Simulation summary

FePd$_8$ (space group #139)
functional: DFT-r2SCAN
magnetization M: 0.70 μB/atom

Mn$_3$V$_2$PtC$_2$ (space group #8)
functional: DFT-r2SCAN
remark: doubtful
mean atomic volume: 11.2 Å³ per atom

In$_2$PAs (space group #160), S$_{\mathrm{P}}$ center (site 1 of 4), sublattice concentration 1/12
functional: DFT-r2SCAN
lattice parameter a: 4.268 Å
lattice parameter c: 83.19 Å
average distance from the dopant site to its 4 nearest neighbors: 2.662 Å
atomic volume change ΔΩ/Ω$_0$: 0.877 %

LaNiP (space group #194), Pd$_{\mathrm{Ni}}$ center, sublattice concentration 1/12
functional: DFT-r2SCAN
lattice parameter a: 4.036 Å
lattice parameter c: 16.46 Å
average distance from the dopant site to its 3 nearest neighbors: 2.450 Å
atomic volume change ΔΩ/Ω$_0$: 0.931 %

(11$\bar{2}$0) SrAlSiH surface (space group #156), d$_{slab}$ = 8.4 Å
functional: r²SCAN+D3(BJ)
electron affinity: 3.33 eV

silver lanthanum molybdate (space group #82)
functional: DFT-PBEsol
mean high-frequency relative permittivity: 5.049
n$_∞$ (orientational average): 2.247

Sc$_4$Co$_2$Cu (space group #166)
functional: DFT-PBEsol
average DOS within approximately ±0.2 eV of the Fermi level: 0.709 states/eV per atom
G$_{Hill}$: 34.15 GPa
polycrystalline Young's modulus (Hill): 91.86 GPa
elastic stiffness c11: 139.7 GPa
elastic stiffness c12: 80.96 GPa
elastic stiffness c13: 78.44 GPa

BaSrUNiO6 (space group F-43m)
functional: TM
magnetization M: 0.20 μB/atom

Pd4BiAs3 (space group Imm2), (100) surface, 9.7 Å film
functional: DFT-HSE06
calculated electronic band gap: 0.00 eV

TiCuAl$_5$ (space group #160)
functional: optB88-vdW
average DOS within approximately ±0.4 eV of the Fermi level: 0.576 states/eV per atom

(001) lead sesquioxide surface (space group #62), d$_{slab}$ = 11.7 Å
functional: SevenNet-l3i5 (machine-learned potential)
remark: doubtful: the cells may differ in a second way, such as a distortion that only some of them made, so their differences needn't come from the stated change
surface formation energy: 0.56 J/m^2

ScAuZnAl (space group #216)
functional: MGGAC
calculated electronic band gap: 0.00 eV